Computed values

Co1 Hf3 Nb2 Sb2 Ti1 (Amm2)
functional: DFT (PBEsol)
formation enthalpy: -0.39 eV per atom